Computed values

We ran DD-RSH-CAM on an Ag_{i} center in GaSb and found that its distance between Ag and its nearest neighbor Ga in the +1 charge state is 2.72 angstrom.